Calculated properties

Compound & Space group & Case & Theory & Remark & Result \\
\hline
SnCl₄ adsorbed on the bare (111) facet of Ir & - & adsorbed as the whole molecule, 0.98 per square nanometre & rev-vdW-DF2 & the same calculation in r2SCAN+rVV10 missed its lab check; partly dissociated, with a bond stretched by over 18%; at best metastable, as a reacted form is lower in r2SCAN+rVV10 & adsorbate binding energy E_b (more negative = stronger binding) -3.08 eV \\
α-Ga₂O₃ & No. 167 & Al incorporated on the Ga sublattice, neutral defects, 1 × 10²⁰ cm⁻³, directionally averaged & r²SCAN + T-matrix and Boltzmann transport & this method missed its lab check & lattice thermal conductivity κ_L at 300 K in the mass-only approximation for defect scattering 16.0 W m-1 K-1; phonon thermal conductivity at 300 K with defect-induced force-constant changes but no mass difference 16.2 W m-1 K-1 \\
fluorine-passivated Si(100)-2×1 surface with one fluorine atom on each dimer atom & - & etch step F2(g) → F (on a further Si and a further Si) + F (on a further Si), with the surface's Si-Si parted (the first reaction of F2 near the C-Si back bond of (*Si)CF3; once the site has reacted with 2 F2; C in place of the reacting Si atom), supercell cross-section 1.18 nm² & r²SCAN+rVV10 & its k-points omit Γ, so the gap may be too wide & calculated thin-slab bandgap (before the etch step, surface states included) 1.60 eV; calculated post-reaction thin-slab bandgap (products adsorbed, surface states included) 0.88 eV \\
gaseous Rh(NH2) & - & name: amidorhodium & ωB97M-V//ωB97X-D3(BJ) & - & contribution of rhodium 4d atomic orbitals to the molecular orbital that loses an electron on vertical ionization 100 %; r_rms (ionized orbital, vertical ionization) 1.0 angstrom \\
amorphous In-Ga-Zn oxide (In:Ga:Zn = 1:1:4) & - & O atom (bonded to 3 Zn at 1.87 to 1.94 Å), defect-free, quenched sample 2 & LAK on r²SCAN geometries & such values missed their lab check; a learned potential made the glass & ¹⁷O C_Q 4.08 MHz \\
CH₃CH₂CH₂ adsorbate on Rh(211) & - & - & RPBE//rev-vdW-DF2 & the same calculation in rev-vdW-DF2 missed its lab check & E_form using CH₄ gas and H₂ gas as references 2.22 eV \\
[1-100] symmetric tilt grain boundary with (22-43) boundary plane in hcp Ru & - & - & DFT (r2SCAN) & - & distance from the centre of the largest interstitial void to the nearest atomic nucleus 2.12 angstrom \\
an O vacancy holding two H in amorphous In-Zn oxide (In:Zn = 5:1) & - & - & HSE06 (relaxed in HSE06) & a learned potential made the glass; not checked against measurements & standard deviation over sites of the lowest single-hop migration barrier for H moving between metal atoms, charge state 0 0.22 eV \\
O vacancy near the interface of m-HfO₂(001) on a-SiO₂ & - & 0.7 Å into the monoclinic HfO2 from interface 1, total charge +2, reaction: H in the O vacancy + H on a nearby anion → the vacancy + H2 & DFT (r2SCAN) & one path at one site in one model; only H's modes are counted; not checked against measurements & zero-point energy contribution to the forward reaction barrier for hydrogen (¹H) -0.105 eV; ZPE correction to the forward barrier (D) -0.074 eV; zero-point shift of the backward barrier, protium -0.064 eV; zero-point energy correction to the reverse barrier for deuterium -0.045 eV; ZPE correction to ΔE_rxn with ordinary hydrogen (protium) -0.041 eV; ZPE correction to ΔE_rxn with D in place of H -0.029 eV \\
H₃PO₄-mediated Si–N bond cleavage in the SiH(OH)₂-NHSiH₃ cluster model of SiN_x in water & - & 3 additional explicit water molecules, 1 M etchant, associative mechanism & PBE0-D3(BJ)/SMD//B3LYP-D4 & this method missed its lab check; the change with temperature is unreliable; ωB97M-V's Si-N barriers are far below those from measured etch rates & log10 of the per-bond transition state theory rate in s⁻¹ at 80 °C in 1 M etchant 5.4; log10 of the per-bond transition state theory rate in s⁻¹ at 160 °C in 1 M etchant 4.7 \\
CoSi2 & Fm-3m & Cu on Si's site & LAK + defect scattering theory & not checked against measurements & residual resistivity increase per at.% of defects, dilute limit 19.4 μΩ cm per at.% \\
gaseous ZnCl2(OMe2) & - & name: dichloro(dimethyl ether)zinc & ωB97M-V without VV10//ωB97X-D3(BJ) & not checked against measurements & mean static electronic polarisability 12.4 Å³ \\